Calculated properties

formula & space group & system & functional & result \\
\hline
Y2TeI2 & R-3m & - & r2SCAN+rVV10 & crystallographic density D$_{x}$ 5.46 g/cm3; formation energy with respect to competing phases 12 meV per atom; cohesive energy (E$_{coh}$) 4.34 eV/atom; Fermi-level density of states 0.45 per eV per atom \\
CdS2O3·2H2O & P21/c & - & r2SCAN & high-frequency dielectric constant ε$_{∞}$ (r2SCAN) 3.01 \\
cesium tetrafluoroarsenate(III) (CsAsF$_{4}$) & P2$_{1}$ & - & r2SCAN & B$_{0}$ 15 GPa \\
InGa2Te3 & C2/m & temperature: 900, bands: hse06, doping: 19 & Boltzmann transport at a constant relaxation time (r2SCAN's bands fitted to HSE06's, with spin-orbit coupling) & thermoelectric power from the band structure alone for 10¹⁹ holes/cm³ at 900 K 442 μV/K; hole conductivity effective mass at 900 K and a carrier concentration of 10¹⁹ cm⁻³ 0.82 m_e; Fermi surface complexity factor at a hole concentration of 10¹⁹ cm⁻³ and 900 K 1.4; peak thermoelectric power factor (PF) for holes at 900 K with a constant relaxation time of 10 fs 24.1 μW/(cm K²); (S²σ)_max for hole doping along the highest-PF axis (CRTA, τ = 10 fs, T = 900 K) 35.1 μW/(cm K²); p-type power factor anisotropy at 900 K (best-axis peak over worst-axis value at the same doping) 3.6 \\